Calculations on diffusion of interstitial Br in OsAl in Pm-3m, cubic (rate-limiting transition state for 3D diffusion, Br with 3 Al and 2 Os neighbors) with r2SCAN meta-GGA yield a Bader charge of Br of -0.89 e and a Bader volume of Br of 16.3 Å³.